Simulation summary

Formula, System, Theory, Remark, Result
"hydroxylated monoclinic HfO2(-111) surface (2.3 terminal OH/nm², 2.3 bridging OH/nm²)", "surface Hf atom (bonded to 6 O, and to N of the adsorbate; 1.5 Å below the adsorbate-free surface's top heavy atom) beside the adsorbed product of the step O-H* + O-Zr(C5H5)(NMe2)2* → (O)2Zr(C5H5)(NMe2)* + HNMe2 (earlier: ZrCp(NMe2)3 binds at O-H and loses NMe2 as HNMe2), adsorbed at an areal density of 0.76/nm²", PBEsol ΔSCF on r2SCAN+rVV10 geometries, "its lab check passed, but had no case like this; its calibration, in a metal, may not carry over; the product may have lower forms; less sure for a transition metal in a compound", "core-level Hf 4f7/2 binding energy (from the vacuum level of the adsorbate-free surface, calibrated to one measured line) 20.87 eV"
H_i near the interfaces of the ZrO2/SiO2/Si(001) stack, "0.7 Å deep in amorphous SiO2, measured from interface 2, its first interface with ZrO2, bonded to 1 O when charged +1, to 2 Zr when charged -1", TASK, "one site in one model; one charge is only metastable; the H stays a proton, with its electrons on the stack's own atoms; its depth differs with its charge; the same calculation in HSE06 missed its lab check", transition level above valence band of Si (0/-1) -0.90 eV